First-principles data

| compound | symmetry | case | method | remark | ¹⁷⁷Hf isotropic hyperfine parameter a<sub>iso</sub> [MHz] | dipolar ¹⁷⁷Hf hyperfine coupling constant T (A∥ = a<sub>iso</sub> + 2T) [MHz] |
|---|---|---|---|---|---|---|
| monoclinic hafnium oxide | P2<sub>1</sub>/c, no. 14 | point defect B<sub>i</sub>, charge 0, spin 1/2, about C1 symmetry, nucleus: Hf with 7 O at 2.04 to 2.24 Å, 3.22 Å from the atom with the most spin | DD-PBE0 on HSE06 geometries | hardly checked against measurements for such a metal; this charge is never the stable one; the orbital term is left out, and may be large; the isotropic part lacks core polarization | 20.9 | 1.06 |
| ordered Hf<sub>0.5</sub>Zr<sub>0.5</sub>O<sub>2</sub> | Pc, no. 7 | point defect Cu<sub>Hf</sub>, polar orthorhombic phase, Hf and Zr in alternate (001) planes, charge 0, spin 3/2, about C1 symmetry, nucleus: Hf with 7 O at 2.01 to 2.36 Å, 4.01 Å from the atom with the most spin | DD-PBE0 on HSE06 geometries | hardly checked against measurements for such a metal; a lower, rearranged state exists; the isotropic part lacks core polarization | -4.00 | 0.08 |